Computed values

Compound & Symmetry & Method & G [GPa] & Tensile modulus [GPa] \\
\hline
CeAgPO & No. 166 & r2SCAN+rVV10 & 57 & 146 \\